Computed values

Q: What does r²SCAN+rVV10 give for Hf$_{0.5}$La$_{0.39}$Si$_{0.11}$O$_{0.77}$N$_{0.69}$ glass (remark: a learned potential made the glass)?
A: The average Born effective charge of Hf is 4.48 e, the average Born effective charge of La is 4.19 e, the average Born effective charge of N is -3.14 e, the average Born effective charge of O is -2.65 e and the average Born effective charge of Si is 3.12 e.

Task: estimate the r²SCAN+rVV10 result for Ge$_8$As$_{28}$Se$_{59}$S$_5$ glass (at.%) (remark: a learned potential made the glass).
Answer: average Born effective charge of As 1.72 e, average Born effective charge of Ge 2.51 e, average Born effective charge of S -1.35 e and average Born effective charge of Se -1.04 e

Q: What does r²SCAN+rVV10 give for Ta$_2$O$_5$–TiO$_2$ glass (66.7 mol% Ta$_2$O$_5$, 33.3 mol% TiO$_2$) (remark: a learned potential made the glass)?
A: The average Born effective charge of O is -2.54 e, the average Born effective charge of Ta is 6.33 e and the average Born effective charge of Ti is 5.12 e.

Task: estimate the r²SCAN+rVV10 result for Al$_{0.65}$Ca$_{0.19}$B$_{0.16}$O$_{0.73}$N$_{0.45}$ glass (remark: a learned potential made the glass).
Answer: average Born effective charge of Al 2.58 e, average Born effective charge of B 1.94 e, average Born effective charge of Ca 2.41 e, average Born effective charge of N -2.24 e and average Born effective charge of O -1.96 e

Q: What does r²SCAN+rVV10 give for In$_5$Se$_{95}$ glass (at.%) (remark: a learned potential made the glass)?
A: The average Born effective charge of In is 2.69 e and the average Born effective charge of Se is -0.12 e.

Q: What does r²SCAN+rVV10 give for ZrO$_2$–BaO–TiO$_2$ glass (76 mol% ZrO$_2$, 17 mol% BaO, 7 mol% TiO$_2$) (remark: a learned potential made the glass)?
A: The average Born effective charge of Ba is 2.88 e, the average Born effective charge of O is -2.53 e, the average Born effective charge of Ti is 4.45 e and the average Born effective charge of Zr is 5.02 e.

Q: What does r²SCAN+rVV10 give for Ge$_{19}$Si$_{44}$Te$_{37}$ glass (at.%) (remark: a learned potential made the glass)?
A: The average Born effective charge of Ge is 0.94 e, the average Born effective charge of Si is 0.67 e and the average Born effective charge of Te is -1.31 e.

Q: What does r²SCAN+rVV10 give for ZnO–In$_2$O$_3$ glass (71.8 mol% ZnO, 28.2 mol% In$_2$O$_3$) (remark: a learned potential made the glass)?
A: The average Born effective charge of In is 3.17 e, the average Born effective charge of O is -2.11 e and the average Born effective charge of Zn is 2.11 e.

Q: What does r²SCAN+rVV10 give for amorphous Hf84Ti16 oxide (remark: a learned potential made the glass)?
A: The average Born effective charge of Hf is 5.12 e, the average Born effective charge of O is -2.54 e and the average Born effective charge of Ti is 4.82 e.

Q: What does r²SCAN+rVV10 give for (B$_2$O$_3$)$_{0.286}$(SiO$_2$)$_{0.544}$(Al$_2$O$_3$)$_{0.075}$(ZnO)$_{0.095}$ glass (remark: a learned potential made the glass)?
A: The average Born effective charge of Al is 2.69 e, the average Born effective charge of B is 2.21 e, the average Born effective charge of O is -1.60 e, the average Born effective charge of Si is 3.23 e and the average Born effective charge of Zn is 1.95 e.

Task: estimate the r²SCAN+rVV10 result for SiO$_2$–B$_2$O$_3$ glass (95.3 mol% SiO$_2$, 4.7 mol% B$_2$O$_3$) (remark: a learned potential made the glass; the cells have voids).
Answer: average Born effective charge of B 2.17 e, average Born effective charge of O -1.60 e and average Born effective charge of Si 3.22 e

Task: estimate the r²SCAN+rVV10 result for (HfO$_2$)$_{0.675}$(Al$_2$O$_3$)$_{0.325}$ glass (remark: a learned potential made the glass).
Answer: average Born effective charge of Al 2.96 e, average Born effective charge of Hf 4.82 e and average Born effective charge of O -2.22 e

Task: estimate the r²SCAN+rVV10 result for (La$_2$O$_3$)$_{0.299}$(SiO$_2$)$_{0.455}$(TiO$_2$)$_{0.247}$ glass (remark: a learned potential made the glass).
Answer: average Born effective charge of La 4.16 e, average Born effective charge of O -2.17 e, average Born effective charge of Si 3.28 e and average Born effective charge of Ti 4.16 e

Q: What does r²SCAN+rVV10 give for Al$_{0.76}$Hf$_{0.17}$Si$_{0.07}$O$_{1.43}$N$_{0.12}$ glass (remark: a learned potential made the glass)?
A: The average Born effective charge of Al is 2.84 e, the average Born effective charge of Hf is 4.52 e, the average Born effective charge of N is -2.29 e, the average Born effective charge of O is -2.00 e and the average Born effective charge of Si is 3.22 e.

Task: estimate the r²SCAN+rVV10 result for S$_{50}$Li$_{37.5}$P$_{12.5}$ glass (remark: a learned potential made the glass).
Answer: average Born effective charge of Li 1.12 e, average Born effective charge of P 2.20 e and average Born effective charge of S -1.37 e

Task: estimate the r²SCAN+rVV10 result for Si$_{0.6}$B$_{0.4}$O$_{0.79}$N$_{0.67}$ glass (remark: a learned potential made the glass).
Answer: average Born effective charge of B 2.06 e, average Born effective charge of N -2.04 e, average Born effective charge of O -1.75 e and average Born effective charge of Si 3.22 e

Task: estimate the r²SCAN+rVV10 result for amorphous In39Ga30Zn19Sn12 oxide (remark: a learned potential made the glass).
Answer: average Born effective charge of Ga 2.95 e, average Born effective charge of In 3.26 e, average Born effective charge of O -2.08 e, average Born effective charge of Sn 3.96 e and average Born effective charge of Zn 2.18 e

Q: What does r²SCAN+rVV10 give for amorphous Zr54Ta27Hf19 oxide (remark: a learned potential made the glass)?
A: The average Born effective charge of Hf is 5.13 e, the average Born effective charge of O is -2.57 e, the average Born effective charge of Ta is 6.09 e and the average Born effective charge of Zr is 5.28 e.

Task: estimate the r²SCAN+rVV10 result for Al$_{0.45}$Sr$_{0.27}$Si$_{0.23}$Ba$_{0.05}$O$_{0.85}$N$_{0.4}$ glass (remark: a learned potential made the glass).
Answer: average Born effective charge of Al 2.51 e, average Born effective charge of Ba 2.64 e, average Born effective charge of N -2.26 e, average Born effective charge of O -1.97 e, average Born effective charge of Si 2.91 e and average Born effective charge of Sr 2.46 e

Task: estimate the r²SCAN+rVV10 result for (CaO)$_{0.449}$(SiO$_2$)$_{0.427}$(Al$_2$O$_3$)$_{0.124}$ glass (remark: a learned potential made the glass).
Answer: average Born effective charge of Al 2.61 e, average Born effective charge of Ca 2.35 e, average Born effective charge of O -1.78 e and average Born effective charge of Si 3.01 e

Task: estimate the r²SCAN+rVV10 result for amorphous Si51Mg49 oxide (remark: a learned potential made the glass).
Answer: average Born effective charge of Mg 2.03 e, average Born effective charge of O -1.69 e and average Born effective charge of Si 3.05 e

Task: estimate the r²SCAN+rVV10 result for (In$_2$O$_3$)$_{0.379}$(ZnO)$_{0.331}$(ZrO$_2$)$_{0.29}$ glass (remark: a learned potential made the glass).
Answer: average Born effective charge of In 3.27 e, average Born effective charge of O -2.27 e, average Born effective charge of Zn 2.15 e and average Born effective charge of Zr 4.95 e

Task: estimate the r²SCAN+rVV10 result for HfO$_2$–BaO glass (81 mol% HfO$_2$, 19 mol% BaO) (remark: a learned potential made the glass).
Answer: average Born effective charge of Ba 2.84 e, average Born effective charge of Hf 4.80 e and average Born effective charge of O -2.45 e

Task: estimate the r²SCAN+rVV10 result for Ge$_{22}$Te$_{39}$Se$_{39}$ glass (at.%) (remark: a learned potential made the glass).
Answer: average Born effective charge of Ge 2.44 e, average Born effective charge of Se -1.41 e and average Born effective charge of Te 0.02 e

Task: estimate the r²SCAN+rVV10 result for (TiO$_2$)$_{0.586}$(ZrO$_2$)$_{0.366}$(Al$_2$O$_3$)$_{0.047}$ glass (remark: a learned potential made the glass).
Answer: average Born effective charge of Al 3.25 e, average Born effective charge of O -2.53 e, average Born effective charge of Ti 4.96 e and average Born effective charge of Zr 5.33 e

Task: estimate the r²SCAN+rVV10 result for Zr$_{0.34}$La$_{0.31}$Mg$_{0.24}$Hf$_{0.11}$O$_{1.33}$N$_{0.18}$ glass (remark: a learned potential made the glass).
Answer: average Born effective charge of Hf 4.61 e, average Born effective charge of La 4.18 e, average Born effective charge of Mg 2.08 e, average Born effective charge of N -3.09 e, average Born effective charge of O -2.53 e and average Born effective charge of Zr 4.76 e

Q: What does r²SCAN+rVV10 give for Hf$_{0.92}$Al$_{0.08}$O$_{1.26}$N$_{0.47}$ glass (remark: a learned potential made the glass)?
A: The average Born effective charge of Al is 3.06 e, the average Born effective charge of Hf is 4.89 e, the average Born effective charge of N is -3.16 e and the average Born effective charge of O is -2.59 e.

Task: estimate the r²SCAN+rVV10 result for (Al$_2$O$_3$)$_{0.333}$(SiO$_2$)$_{0.507}$(ZrO$_2$)$_{0.16}$ glass (remark: a learned potential made the glass).
Answer: average Born effective charge of Al 2.79 e, average Born effective charge of O -1.80 e, average Born effective charge of Si 3.26 e and average Born effective charge of Zr 4.37 e

Task: estimate the r²SCAN+rVV10 result for Hf$_{0.8}$Al$_{0.2}$O$_{0.76}$N$_{0.76}$ glass (remark: a learned potential made the glass).
Answer: average Born effective charge of Al 2.88 e, average Born effective charge of Hf 4.80 e, average Born effective charge of N -3.18 e and average Born effective charge of O -2.62 e

Task: estimate the r²SCAN+rVV10 result for Hf$_{0.61}$Ba$_{0.39}$O$_{0.74}$N$_{0.58}$ glass (remark: a learned potential made the glass).
Answer: average Born effective charge of Ba 2.80 e, average Born effective charge of Hf 4.09 e, average Born effective charge of N -2.98 e and average Born effective charge of O -2.52 e

Q: What does r²SCAN+rVV10 give for amorphous As30S70 (remark: a learned potential made the glass)?
A: The average Born effective charge of As is 1.80 e and the average Born effective charge of S is -0.77 e.

Task: estimate the r²SCAN+rVV10 result for (Ta$_2$O$_5$)$_{0.381}$(HfO$_2$)$_{0.413}$(Al$_2$O$_3$)$_{0.119}$(Nb$_2$O$_5$)$_{0.087}$ glass (remark: a learned potential made the glass).
Answer: average Born effective charge of Al 3.27 e, average Born effective charge of Hf 5.12 e, average Born effective charge of Nb 5.65 e, average Born effective charge of O -2.34 e and average Born effective charge of Ta 5.72 e